## Li3B13N14 (space group Pm)
HSE06 results
calculated least direct gap: 2.71 eV